Simulation summary

| Compound | Space group | System | Theory | Remark | Result |
|---|---|---|---|---|---|
| CoMn3Ni4 | P4/mmm, no. 123 | under uniaxial strain of +0.8% in the [110] direction | BLYP | not the ground state | density of states within about 0.2 eV of the Fermi level 1.323 states/eV per atom; spin polarisation near the Fermi level 11.94 %; largest spin moment on one atom 1.702 μB |
| ZrAgGa | P-6m2, no. 187 | keeping the ZrAgAl lattice | LDA+SOC | - | density of states within about 0.2 eV of the Fermi level 0.705 states/eV per atom; mean Fermi velocity 3.669 10⁵ m/s |